Computed values

| formula | theory | remark | Eth (thermochemical, 0 K) [eV] |
|---|---|---|---|
| ion-pair production in the gas phase (e + Mo(C2H4)(CO)3 → CO⁺ + Mo(C2H4)(CO)2⁻ + e) | PBE0-D3(BJ)//ωB97X-D3(BJ) | not checked against measurements | 14.96 |